{"formula": "m-HfO2", "case": "F_O-N_i, charge +1, spin 1/2, on the O site with 3 Hf at a mean 2.08 Å, about C1 symmetry, nucleus: O with 1 N at 1.39 Å and 3 Hf at 2.16 to 2.31 Å, 1.39 Å from the atom with the most spin", "xc": "DD-PBE0 on HSE06 geometries", "remark": "this charge is never the stable one", "isotropic ¹⁷O hyperfine coupling a [MHz]": -18.3, "axial ¹⁷O hyperfine coupling b (A∥ = a + 2b) [MHz]": -33.5, "quadrupole coupling eQVzz/h of ¹⁷O [MHz]": -9.70, "net spin on the atom (in its Voronoi cell) [electrons]": 0.176}
{"formula": "α-quartz SiO2", "case": "P_Si-v_O, charge 0, spin 1/2, about C1 symmetry, nucleus: O with 1 P at 1.60 Å and 1 Si at 1.63 Å, 3.13 Å from the atom with the most spin", "xc": "DD-PBE0 on HSE06 geometries", "isotropic ¹⁷O hyperfine coupling a [MHz]": 10.7, "axial ¹⁷O hyperfine coupling b (A∥ = a + 2b) [MHz]": -3.22, "quadrupole coupling eQVzz/h of ¹⁷O [MHz]": -7.52, "net spin on the atom (in its Voronoi cell) [electrons]": 0.012}
{"formula": "α-Al2O3", "case": "v_O-v_O, charge +1, spin 1/2, about Ci symmetry, nucleus: O with 4 Al at 1.84 to 1.98 Å, 1.84 Å from the atom with the most spin, mean of 2 alike", "xc": "PBEsol on HSE06 geometries", "isotropic ¹⁷O hyperfine coupling a [MHz]": -6.95, "axial ¹⁷O hyperfine coupling b (A∥ = a + 2b) [MHz]": -1.89, "quadrupole coupling eQVzz/h of ¹⁷O [MHz]": 1.98, "net spin on the atom (in its Voronoi cell) [electrons]": 0.014}